First-principles data

We ran DFT (r2SCAN) on the (230) surface of Mg2InSbN4 (space group Pmn21) and found that its surface energy σ is 1.43 J m-2.